First-principles data

r2SCAN+D3(BJ) predicts that VSnTaS6 (space group No. 8) has a net magnetic moment of 0.22 μB/atom. HSEsol gives Ba2CoB2O6 (space group R-3m) (+2.4% biaxial strain in the (0001) plane) a net magnetic moment of 0.27 μB/atom. TM gives Mg2Co2Ga (space group No. 71) (lattice parameters set to Mg2Pd2Ga values) a net magnetic moment of 0.32 μB/atom. GGA-PBEsol gives SrLaVO4 (space group No. 107) a net magnetic moment of 0.26 μB/atom. HSE gives LaCmBr3Cl3 (space group No. 174) (-3% strain applied along the [11-20] axis) a net magnetic moment of 0.88 μB/atom. vdW-DF-C09 predicts that FePt6Zn (space group No. 123) has a net magnetic moment of 0.50 μB/atom. v2-sregTM gives GdCdAsO (space group P4/nmm) a net magnetic moment of 1.75 μB/atom. LDA gives BaYMn4P4 (space group No. 123) a net magnetic moment of 0.16 μB/atom.